Task: estimate the r2SCAN on r2SCAN+rVV10 geometries result for a surface Ir atom (bonded to 9 Ir, and to N of the adsorbate; 0.1 Å above the adsorbate-free surface's top heavy atom) beside intact adsorbed NMe3 on bare Ir(111) (coverage 0.98 per nm²).
Answer: initial-state Bader charge of Ir (no core hole) 0.10 e and net Bader charge of the core-ionized iridium atom, core-hole charge included -0.06 e